First-principles data

Crystal & Symmetry & System & Method & Remark & Result \\
\hline
one Cs atom on suspended single-layer 1H-MoS2 with two vertically aligned S vacancies, one per face & - & - & rev-vdW-DF2 on r²SCAN+rVV10 geometries & the same calculation in r2SCAN+rVV10 missed its lab check & adsorption energy at the most stable site, relative to the isolated atom (positive = bound) 2.87 eV; energy at the penetration transition state, referenced to the free atom 5.91 eV; relative energy of the deepest site (zero: adatom on pristine sheet) -1.03 eV; ΔE_TS for passing through the sheet (ref. adatom on pristine sheet) 7.75 eV \\
one Cu atom on free-standing graphene with a divacancy whose 4 rim atoms are replaced by O & - & - & rev-vdW-DF2 on r²SCAN+rVV10 geometries & the same calculation in r2SCAN+rVV10 missed its lab check & adsorption energy at the most stable site, relative to the isolated atom (positive = bound) 0.73 eV; energy at the penetration transition state, referenced to the free atom -0.09 eV; relative energy of the deepest site (zero: adatom on pristine sheet) -0.35 eV; ΔE_TS for passing through the sheet (ref. adatom on pristine sheet) 0.29 eV \\
cubic Cu (copper) & Fm-3m, cubic & Mo_Cu–Cl_Cu defect pair, cell with 108 lattice sites, actual separation 2.44 Å, nominal site separation 2.53 Å, 4 mutual host neighbours & DFT-r2SCAN & this method missed its lab check on indium's pairs in Cu and Ag & binding energy of the complex (positive if association is favoured) 0.077 eV \\
one Fe atom on suspended single-layer 1H-NbS2 with two vertically aligned S vacancies, one per face & - & - & rev-vdW-DF2 & the same calculation in r2SCAN+rVV10 missed its lab check & adsorption energy at the most stable site, relative to the isolated atom (positive = bound) 4.70 eV; energy at the penetration transition state, referenced to the free atom -3.06 eV; energy of the Fe atom at its global minimum site, bulk Fe as reference 0.34 eV; relative energy of the pass-through transition state (zero: Fe atom in its bulk) 1.97 eV; relative energy of the deepest site (zero: adatom on pristine sheet) 0.01 eV; ΔE_TS for passing through the sheet (ref. adatom on pristine sheet) 1.65 eV \\
one Li atom on free-standing pristine monolayer h-BN, at 2% biaxial tension & - & - & HSE06+rVV10 on r²SCAN+rVV10 geometries & the same calculation in r2SCAN+rVV10 missed its lab check & adsorption energy at the most stable site, relative to the isolated atom (positive = bound) 0.14 eV; energy at the penetration transition state, referenced to the free atom 5.91 eV \\
one Au atom on free-standing monolayer 1H-MoS2 with a 21.8° tilt boundary of pentagons and heptagons, with S-S bonds & - & - & RPBE on r²SCAN+rVV10 geometries & the same calculation in r2SCAN+rVV10 missed its lab check & adsorption energy at the most stable site, relative to the isolated atom (positive = bound) 0.37 eV; energy at the penetration transition state, referenced to the free atom 0.56 eV; relative energy of the deepest site (zero: adatom on pristine sheet) -0.04 eV; ΔE_TS for passing through the sheet (ref. adatom on pristine sheet) 0.89 eV \\
one S atom on free-standing graphene with a six-atom hole (one ring) whose 6 rim atoms are replaced by N & - & - & RPBE-D3(0) on r²SCAN+rVV10 geometries & barely checked against measurements & adsorption energy at the most favorable site (isolated-atom reference, positive if exothermic) 1.57 eV \\
one Sb atom on suspended single-layer 1H-TaS2 with two vertically aligned S vacancies, one per face & - & - & rev-vdW-DF2 & the same calculation in r2SCAN+rVV10 missed its lab check & adsorption energy at the most stable site, relative to the isolated atom (positive = bound) 3.32 eV; energy at the penetration transition state, referenced to the free atom -2.29 eV; energy of the Sb atom at its global minimum site, bulk Sb as reference -0.40 eV; relative energy of the pass-through transition state (zero: Sb atom in its bulk) 0.63 eV; relative energy of the deepest site (zero: adatom on pristine sheet) -0.86 eV; ΔE_TS for passing through the sheet (ref. adatom on pristine sheet) 0.17 eV \\
single Cd atom on suspended single-layer 1H-TaS2 with one V_S in the top face & - & - & r²SCAN+rVV10 on rev-vdW-DF2 geometries & this method missed its lab check; noisy, as this method makes the sheet falsely magnetic & adsorption energy at the most stable site, relative to the isolated atom (positive = bound) 1.30 eV; energy at the penetration transition state, referenced to the free atom 2.69 eV; relative energy of the deepest site (zero: adatom on pristine sheet) -0.68 eV; ΔE_TS for passing through the sheet (ref. adatom on pristine sheet) 3.31 eV \\
cubic Mo (molybdenum) & Im-3m, cubic & Al-F complex (substitutional Al and off-center substitutional F on two Mo sites), 108-site cell, d_pair = 3.33 Å, site-to-site distance 2.73 Å, 1 host neighbor in common, CN(F–Mo) = 5 & PBEsol on rescaled r²SCAN geometries & the same calculation in r2SCAN missed its lab check on indium's pairs in Cu and Ag; may include binding to the vacancy beside F; may not be converged with the k-mesh & binding energy of the complex (positive if association is favoured) 0.063 eV \\
cubic Ir (iridium) & Fm-3m, cubic & Ti-O complex (substitutional Ti and off-center substitutional O on two Ir sites), periodic simulation cell of 108 sites & PBEsol on rescaled r²SCAN geometries & the same calculation in r2SCAN missed its lab check on indium's pairs in Cu and Ag; may include binding to the vacancy beside O; the interaction reaches far, so further shells and periodic images may matter & binding energy of the lowest-energy configuration found (positive = attractive) 0.794 eV \\
one Mo atom on free-standing monolayer 1H-MoS2 with a 21.8° tilt boundary of pentagons and heptagons, with Mo-Mo bonds & - & - & RPBE on r²SCAN+rVV10 geometries & the same calculation in r2SCAN+rVV10 missed its lab check & adsorption energy at the most stable site, relative to the isolated atom (positive = bound) 4.26 eV; energy at the penetration transition state, referenced to the free atom -3.59 eV; relative energy of the deepest site (zero: adatom on pristine sheet) -3.44 eV; ΔE_TS for passing through the sheet (ref. adatom on pristine sheet) -2.77 eV \\